Computed values

r2SCAN-D4//ωB97X-D3(BJ) gives the gas-phase dissociative electron attachment e⁻ + ReO2(NMe2) → ReO(NMe2)⁻ + O (remark: not checked against measurements) a thermochemical threshold at 0 K of 6.37 eV. B2GP-PLYP-D3(BJ)//ωB97X-D3(BJ) gives the gas-phase dissociative electron attachment e⁻ + CH2C≡CH → CHCCH + H⁻ (parent molecule: propargyl radical) (remark: not checked against measurements; spin-contaminated) a thermochemical threshold at 0 K of 3.61 eV. r2SCAN-D4//ωB97X-D3(BJ) predicts that electron attachment to an isolated GeH(NH₂)₂ molecule with dissociation into neutral GeH(NH₂) and the NH₂⁻ anion (remark: not checked against measurements) has a thermochemical threshold at 0 K of 1.36 eV. CCSD(T)//ωB97X-D3(BJ) gives the gas-phase EI fragmentation pathway SiH₃O + e⁻ → Si(O)H₂ + H⁺ + 2e⁻ (parent molecule: siloxy radical) (remark: not checked against measurements) a thermochemical threshold at 0 K of 14.80 eV.